First-principles data

1. B4 Cl1 I1 O8 Pr2 (space group P1): r²SCAN+rVV10 B0 45 GPa